crystal & case & functional & remark & result \\
\hline
amorphous SiO2 with 4.1 OH per nm² & reaction pyrrole → NC4H4* + H* (by N-H scission, opening one of the surface's Si-O bonds), 1.45 nm² cell & r²SCAN+rVV10 & one patch of a glass that a learned potential made; the slab has a lower form & H–O separation at the saddle point for the bond that forms 1.17 Å; N–Si separation at the saddle point for the bond that forms 1.99 Å; d$_{TS}$(N–H) of the bond cleaved in the reaction 1.31 Å; d$_{TS}$(O–Si) of the bond cleaved in the reaction 1.85 Å; minimum possible magnitude of the transition state's imaginary frequency 1038 1/cm \\
amorphous Al2O3 with 7.2 OH per nm² & reaction OH* + phenol → OPh* + H2O, 1.11 nm² cell & r²SCAN+rVV10 & one patch of a glass that a learned potential made; the slab has a lower form & H–O separation at the saddle point for the bond that forms 1.18 Å; Al–O separation at the saddle point for the bond that forms 2.13 Å; d$_{TS}$(O–H) of the bond cleaved in the reaction 1.24 Å; d$_{TS}$(Al–O) of the bond cleaved in the reaction 1.85 Å; minimum possible magnitude of the transition state's imaginary frequency 712 1/cm; ΔZPE‡ relative to the separated reactants -0.05 eV \\